First-principles data

- SnHfSe2Te2 (P-3m1, No. 164), neutral antisite Sn on the Se sublattice, periodic cell with 24 atoms: r2SCAN+D3(BJ) average displacement of first-nearest-neighbor atoms away from the defect site 0.014 Å, largest atomic shift in the host crystal 0.089 Å
- MnSb4Se7 (C2/m, No. 12), neutral missing Se atom (next to 1 Mn and 3 Sb), periodic cell with 36 atoms: r²SCAN (remark: not the ground state) average displacement of first-nearest-neighbor atoms away from the defect site -0.112 Å, largest atomic shift in the host crystal 0.466 Å
- FeGe3 (P-1), neutral Ge vacancy (site 2 of 3), 32-atom cell: r²SCAN (remark: doubtful) average displacement of first-nearest-neighbor atoms away from the defect site 0.140 Å, largest atomic shift in the host crystal 0.321 Å
- SnGe3Si10 (Cm, No. 8), neutral missing Ge atom (site 3 of 3), periodic cell with 28 atoms: GGA-PBEsol average displacement of first-nearest-neighbor atoms away from the defect site -0.431 Å, largest atomic shift in the host crystal 0.638 Å
- BiInNi2 (P-6m2, No. 187), neutral missing Bi atom (site 1 of 2), periodic cell with 36 atoms: r²SCAN average displacement of first-nearest-neighbor atoms away from the defect site -0.015 Å, largest atomic shift in the host crystal 0.255 Å
- Nb3Ru5B2 (P4/mbm), neutral Nb-on-Ru antisite (4-fold site), 40-atom cell: r²SCAN average displacement of first-nearest-neighbor atoms away from the defect site 0.062 Å, largest atomic shift in the host crystal 0.062 Å
- MoWTa2N4 (P3m1, No. 156), neutral missing Ta atom (site 2 of 2), periodic cell with 32 atoms: r²SCAN average displacement of first-nearest-neighbor atoms away from the defect site 0.015 Å, largest atomic shift in the host crystal 0.110 Å
- Pd9ZrY2 (P4/mmm, No. 123), neutral missing Pd atom (site 2 of 4), periodic cell with 24 atoms: r²SCAN average displacement of first-nearest-neighbor atoms away from the defect site -0.014 Å, largest atomic shift in the host crystal 0.075 Å
- InPd6La (P4/mmm, No. 123), neutral missing Pd atom (next to 2 In, 2 La and 8 Pd), periodic cell with 32 atoms: r²SCAN average displacement of first-nearest-neighbor atoms away from the defect site -0.024 Å, largest atomic shift in the host crystal 0.119 Å
- hexagonal Pu2O3, neutral missing Pu atom, periodic cell with 30 atoms: GGA-PBEsol average displacement of first-nearest-neighbor atoms away from the defect site 0.270 Å, largest atomic shift in the host crystal 0.843 Å
- SnFeRuZr (F-43m, No. 216), neutral missing Sn atom, periodic cell with 32 atoms: r²SCAN average displacement of first-nearest-neighbor atoms away from the defect site -0.052 Å, largest atomic shift in the host crystal 0.081 Å
- CaPd4Al6 (P-6m2), neutral Al vacancy (11-fold site), 33-atom cell: r²SCAN average displacement of first-nearest-neighbor atoms away from the defect site -0.013 Å, largest atomic shift in the host crystal 0.186 Å
- ZnMgS2 (P-4m2, No. 115), neutral missing S atom, biaxial ε∥ = +1.5% on (001), 32 atoms/cell: GGA-PBEsol average displacement of first-nearest-neighbor atoms away from the defect site -0.191 Å, largest atomic shift in the host crystal 0.537 Å
- Ca2YAu3 (Cmmm), neutral Au-on-Y antisite, 24-atom cell: r²SCAN average displacement of first-nearest-neighbor atoms away from the defect site 0.553 Å, largest atomic shift in the host crystal 0.620 Å
- AlAg4Mg3 (R-3m, No. 166), neutral missing Ag atom (next to 6 Ag, 1 Al and 7 Mg), periodic cell with 32 atoms: r²SCAN (remark: doubtful: the result may have an error that comes from the set-up or the analysis) average displacement of first-nearest-neighbor atoms away from the defect site -0.027 Å
- Nb2HfSr3O9 (P4/mmm, No. 123), neutral missing O atom (site 2 of 4), periodic cell with 30 atoms: r²SCAN average displacement of first-nearest-neighbor atoms away from the defect site -0.041 Å, largest atomic shift in the host crystal 0.042 Å
- Al3GaIn3As7 (Imm2, No. 44), neutral missing As atom (site 6 of 7), periodic cell with 28 atoms: GGA-PBEsol average displacement of first-nearest-neighbor atoms away from the defect site -0.190 Å, largest atomic shift in the host crystal 0.790 Å
- GaAg5Ba6 (C2/m, No. 12), neutral missing Ba atom (14-fold site), periodic cell with 24 atoms: r²SCAN (remark: doubtful: the cell, or its vacuum, may be too small for this result) average displacement of first-nearest-neighbor atoms away from the defect site 0.096 Å, largest atomic shift in the host crystal 1.051 Å
- In5N2PAs2 (Cm, No. 8), neutral missing As atom (site 2 of 2), periodic cell with 30 atoms: GGA-PBEsol average displacement of first-nearest-neighbor atoms away from the defect site -0.456 Å, largest atomic shift in the host crystal 0.681 Å
- Ga7InTe2Se6 (P1, No. 1), neutral antisite Se on the Te sublattice (next to 1 Ga and 2 In), periodic cell with 32 atoms: rVV10 average displacement of first-nearest-neighbor atoms away from the defect site -0.041 Å, largest atomic shift in the host crystal 0.058 Å
- Ca2RuNiGe2 (P-4m2), neutral Ge-on-Ru antisite, 24-atom cell: r²SCAN average displacement of first-nearest-neighbor atoms away from the defect site 0.100 Å, largest atomic shift in the host crystal 0.107 Å
- TaPd9Zn2 (P4/mmm), neutral Pd vacancy (site 1 of 4), 48-atom cell: r²SCAN average displacement of first-nearest-neighbor atoms away from the defect site -0.066 Å, largest atomic shift in the host crystal 0.085 Å
- Al4AgAu3La2 (P-4m2, No. 115), neutral missing Au atom (5-fold site), periodic cell with 30 atoms: r²SCAN average displacement of first-nearest-neighbor atoms away from the defect site -0.036 Å, largest atomic shift in the host crystal 0.068 Å
- Cu4Au (C2/m, No. 12), neutral missing Au atom, periodic cell with 30 atoms: r²SCAN average displacement of first-nearest-neighbor atoms away from the defect site -0.077 Å, largest atomic shift in the host crystal 0.094 Å